BeCd3S4 (P-43m) by hybrid DFT (HSE06) => calculated widest band gap in the vicinity of the Fermi level 2.751 eV, calculated electronic gap between occupied and empty levels 2.751 eV
Ba2PtAl(11-20) surface (R3m), 4.4 Å thick film by DFT (LDA) => calculated band-gap energy 0.00 eV
TiWN2 (P3m1), neutral N vacancy (next to 4 W), 32-atom simulation cell by HISS => DOS within ~0.4 eV of E_F 0.370 states/eV per atom
SnSi3CGe3(11-20) surface (R3m), 7.6 Å thick film by HISS => calculated band-gap energy 0.44 eV
ordered Cd0.625Zn0.375Se0.75Te0.25 (R3m), neutral Se vacancy (site 6 of 6), relative to the pure elements, supercell of 48 atoms by SG4 (remark: doubtful: it includes the strain energy of another functional's geometry) => E_form 2.85 eV
ordered Cd0.4Hg0.4Zn0.2S(100) surface (I-4m2), 8.1 Å thick film by rev-vdW-DF2 => CBM depth below vacuum 4.76 eV
Mo4ReS9Te (Cm) by HSE06+D3(BJ) => DOS within ~0.4 eV of E_F 0.239 states/eV per atom, spin polarization near E_F 14.67 %, highest spin magnetic moment among all atomic sites 0.523 Bohr magnetons
CrTi2ZrN4 (P4/mmm) by DFT (LDA) => DOS within ~0.4 eV of E_F 0.462 states/eV per atom, spin polarization near E_F 6.99 %, highest spin magnetic moment among all atomic sites 2.244 Bohr magnetons
LaYCu2(110) surface (Fm-3m), 9.9 Å thick film by DFT (r2SCAN) => surface formation energy 0.93 J/m2
Rb2PdBr4Cl2 (I4/mmm) by DFT (r2SCAN) => calculated E_g^dir 0.766 eV
InAl2B2As5 (R3m) by DFT (r2SCAN) => mean atomic volume 20.2 Å³/atom
ScZr5Rh6 (Cmmm) by hybrid DFT (HSE06) => calculated band-gap energy 0.00 eV
LaOsGe3 (I4mm), (100) surface, 17.7 Å film by DFT (r2SCAN) => surface formation energy 1.23 J/m2
Ni3CuSn3 (Cm) by hybrid DFT (HSE06) => DOS within ~0.2 eV of E_F 0.365 states/eV per atom
ordered Mg0.2Cd0.2Zn0.6Te, slab model of the (010) surface, thickness ≈ 9 Å, indices referred to the ordered cell, O substituted for the outermost Te by DFT (PBEsol) => ionization potential 5.25 eV
PdAu(100) surface (Pmma), 7.0 Å thick film by r²SCAN+SOC (remark: doubtful: it includes the strain energy of another functional's geometry) => surface formation energy 1.22 J/m2
TiPt, (110) film, about 8 Å thick, with Pd for the outermost Pt by HISS => calculated band-gap energy 0.00 eV
ordered In0.6Al0.4As0.8Sb0.2(010) surface (Imm2), 8.5 Å thick film by r²SCAN+D3(BJ) => ionization potential 4.89 eV
PtZn2Al (P6_3/mmc), Si substituting for Al, 1 out of 8 by DFT (r2SCAN) => ΔE_sub 0.55 eV
YSc2Cu, slab model of the (110) surface, thickness ≈ 8 Å, indices referred to the ordered cell, Li substituted for the outermost Sc by hybrid DFT (HSE06) => calculated band-gap energy 0.00 eV
PtBiAs (P2_13) by DFT (PBEsol) => DOS within ~0.4 eV of E_F 0.261 states/eV per atom
silver aluminate(110) surface (I-42d), 8.7 Å thick film by DFT (r2SCAN) => ionization potential 6.09 eV
RbLiGeF6(11-20) surface (P312), 10.4 Å thick film by PBEsol+D3 (remark: doubtful: it includes the strain energy of another functional's geometry) => surface formation energy 0.73 J/m2
Ir3Ni (I4/mmm) by DFT (PBEsol) => DOS within ~0.2 eV of E_F 1.259 states/eV per atom, mean Fermi speed 3.659 10⁵ m/s
Ti2TaNbC3 (R3m) by DFT (PBEsol) (remark: without LO-TO splitting) => highest optical phonon frequency at Γ 691 cm-1
Cs2FeH4 (I4/mmm) by DFT (r2SCAN) => mean atomic volume 24.5 Å³/atom
Na2Cu2ZrS4(001) surface (C2/m), 13.0 Å thick film by HSE12s => calculated E_g^dir 1.003 eV
CsLaTe2 (R-3m), neutral La vacancy, 28-atom simulation cell by DFT (LDA) (remark: doubtful: the moment doesn't fit the electron count, so bands are partly filled on this k-mesh) => calculated widest band gap in the vicinity of the Fermi level 1.550 eV, calculated electronic gap between occupied and empty levels 0.000 eV
KZnP(11-20) surface (P-6m2), 8.1 Å thick film by DFT (PBEsol) => CBM depth below vacuum 2.36 eV
CuAl5(101) surface (P4/mmm), 13.6 Å thick film by hybrid DFT (HSE06) (remark: doubtful: it includes the strain energy of another functional's geometry) => surface formation energy 1.14 J/m2
Nb2MnSi2 (P4/mbm), (100) surface, 12.6 Å film by DFT (r2SCAN) (remark: not the ground state) => E_vac − E_F 3.85 eV
Mn2ZnO6 (P-31m) by DFT (r2SCAN) => calculated band-gap energy 0.00 eV